Simulation summary

* amorphous In-Zn oxide (In:Zn = 1:1), O atom (neighbours Zn at 2.04 Å (which has 4 O), In at 2.21 Å (5 O), In at 2.26 Å (5 O), In at 2.34 Å (6 O); 3.02 Å from the defect) at an O vacancy (charge +1; the missing O was bonded to 2 In and 3 Zn; nearest metals Zn at 1.9 Å, In at 2.2 Å, Zn at 2.4 Å, Zn at 2.6 Å and In at 2.6 Å): LAK on r2SCAN geometries (remark: not checked against measurements; a learned potential made the glass; it may ionize in a larger cell; this form is never the stable one in HSE06) isotropic ¹⁷O hyperfine constant a_iso -47.7 MHz, smallest-magnitude ¹⁷O A-tensor principal component -39.3 MHz, ¹⁷O hyperfine principal value (intermediate in magnitude) -39.4 MHz, principal ¹⁷O hyperfine coupling constant of largest magnitude -64.3 MHz
* oxygen vacancy near the a-Al2O3/a-SiO2 interface, 0.6 Å into the amorphous Al2O3 from interface 1, total charge +2, reaction: H in the O vacancy + H on a nearby anion → the vacancy + H2: r²SCAN (remark: one path at one site in one model; the H2 is bound to the site; only H's modes are counted; not checked against measurements) ZPE correction to the forward barrier (H) -0.157 eV, zero-point correction to the forward migration or reaction barrier for ²H -0.111 eV, ΔZPE of the reverse barrier with hydrogen -0.045 eV, ΔZPE of the reverse barrier with deuterium -0.032 eV, ΔE_ZPE (reaction, H) -0.112 eV, ΔE_ZPE (reaction, D) -0.079 eV
* gallium arsenide (GaAs) (F-43m), glide on (111) with slip vector 1/6[11-2], glide-set plane, compressed 3% along the slip-plane normal, with the work term of that constant normal stress included in the energy: HSE06 on r2SCAN geometries (remark: not checked against measurements) unstable stacking energy, atoms relaxed only perpendicular to the fault plane 1469 mJ/m², generalized stacking fault energy (GSFE) at the end of the slip path, relaxed only normal to the fault plane 57.3 mJ/m²
* additional potassium atom in the amorphous Ti37Al27C36 matrix, starting positions at the largest voids, after relaxation, mean over sites: r²SCAN (remark: a learned potential made the glass) magnetic moment of K at rest 0.0 μ_B, equilibrium distance between K and the closest atom 2.73 Å
* Mo(HBr)(NH)Br adsorbed on Mo/N-terminated β-Mo2N(001): r2SCAN+rVV10//rev-vdW-DF2 (remark: the same calculation in rev-vdW-DF2 missed its lab check; the program warned about an electronic state) formation energy ΔE_f with respect to solid molybdenum and gaseous HBr, NH3 and H2 -2.38 eV
* OH⁻ + Ru(OH) fragmentation channel in DEA to gaseous Ru(OH)2: B2GP-PLYP-D3(BJ)//ωB97X-D3(BJ) (remark: not checked against measurements) thermodynamic threshold (T = 0 K) 2.26 eV
* zinc-blende InP, substitutional Fe impurity at the In site, optimal growth conditions for doping, Fe at -0.25 eV and In at 0 eV on a chemical-potential scale where the pure elements are 0: r2SCAN+rVV10 with HSE06 band edges (remark: not checked against measurements) formation energy at the VBM for charge state 0 1.63 eV, formation energy at the VBM for charge state -1 2.54 eV, formation energy at the VBM for charge state -2 4.37 eV, defect formation energy with E_F halfway between the VBM and CBM 1.63 eV
* bare W(110) surface, iodoethane adsorbed, 1.13 nm² supercell: rev-vdW-DF2//r2SCAN+rVV10 (remark: this method missed its lab check on desorption) molecular E_ads, negative for exothermic adsorption -1.33 eV
* (100) surface of silicon, initially bare with p(2×2) buckled dimers, after addition of 13.5 fluorine atoms per square nanometer, one impact of a neutral 50 eV Ar atom, incident at 75° from the normal, on a line that passes 1.42 Å from F 0.9 Å above the top and 1.69 Å from F 0.3 Å above the top, slab at 0 K: r2SCAN molecular dynamics (remark: not checked against measurements; one trajectory, not a mean) E_kin(reflected Ar) 45.16 eV, fraction of incident energy retained by the reflected Ar 90.3 %, Ar reflection angle (from the surface normal) 82 degrees, Ar scattering angle on reflection (0 = undeflected) 23 degrees
* first transition state in the aqueous oxidation of the Si-Ge bond of Si(GeH3)2F-GeH3 (a cluster model of SiGe) by H2O2, 3 further explicit waters, etchant at 1 mol/L, multistep oxidation; at this point: Si-O forms and H transfer: B3LYP-D4/C-PCM interatomic distance r(Si-Ge) for the bond to the departing group 2.404 Å, unsigned wavenumber of the imaginary mode 444 cm^-1, forming Si–O bond distance 2.025 Å, angle between the forming bond and the leaving-group bond 85 degrees
* (111) surface of iridium carrying 1.0 O per nm² on the terrace, etch step *IrO2 + *O → IrO3(g) (the Ir is an adatom, and takes O from the terrace), 1.02 nm² surface cell: r2SCAN+rVV10 (remark: the open-shell product is less sure) ΔZPE for the step to the separated products -0.04 eV
* amorphous hydrogenated silicon carbonitride (a-SiCN:H) containing 39 at.% hydrogen (Si36N22C28H54 model), reaction Si-CH3 + H2S → Si-SH + CH4 of one molecule with one Si-CH3 bond, scission of one 1.87 Å bond chosen for its low-lying transition state, with 1 N and 3 C around the attacked silicon and 3 H and 1 Si around the leaving carbon, whose other bonds lie 111°, 111° and 112° from it: r2SCAN+rVV10 (remark: this method missed its lab check on reaction energies; the glass is a bond-switching model) ΔG_r (byproduct removed to the gas phase, T = 25 °C, p_i = 1 bar for every gas) -0.75 eV, ΔG_r (byproduct removed to the gas phase, T = 400 °C, p_i = 1 bar for every gas) -0.69 eV, ΔG_r (byproduct removed to the gas phase, T = 900 °C, p_i = 1 bar for every gas) -0.60 eV
* gaseous MoF5(NCO), name: pentafluoro(isocyanato)molybdenum: binary-encounter-Bethe (BEB) theory on Hartree-Fock orbitals with an ωB97M-V threshold (remark: not checked against measurements; Hartree-Fock's electronic state may differ from DFT's) total ionization cross section at an incident electron energy of 200 eV 10.6 Å², total ionization cross section at an incident electron energy of 500 eV 7.07 Å², total ionization cross section at an incident electron energy of 1000 eV 4.53 Å²
* adsorbed oxygen atom on a ruthenium (0001) surface already carrying 1.9 cyclopentadienyl ligands per square nanometer, surface cell area 1.59 nm²: rev-vdW-DF2 nearest surface Ru distance from adsorbate O 2.00 Å
* (0001) surface of wurtzite CoO bearing 5.7 bridging OH groups per square nanometre, representing cobalt native oxide, tricarbonyl(trimethylenemethane)ruthenium adsorbed on a full inhibitor layer of acetylacetone (enol) (bound by Hacac + OH* → C5H7O2* + H2O; 2.8 per nm²), 1.40 nm² supercell: transition-state theory on HSE06-D3(BJ)//r2SCAN+rVV10 (remark: not checked against measurements; with estimated vibrations) lg(k_des/s⁻¹), molecular desorption, T = 150 °C 12.6
* RP-structured Sr3Hf2O7, (001) film at +2% biaxial strain, space group Cmc21, the ideal Ruddlesden-Popper cell's axes a ≤ b, single domain at 0 K and fixed strain: r2SCAN+rVV10 with PBEsol's Born charges and ε∞ (remark: not checked against measurements; the cell is polar, so this may be a frozen ferroelectric's response) average static permittivity ⟨ε_s⟩ 31.1, total (electronic + ionic) out-of-plane dielectric constant 15.9, static ε_r (E ∥ a) 38.7, static relative permittivity along the b axis 38.7, static permittivity parallel to the c axis 15.9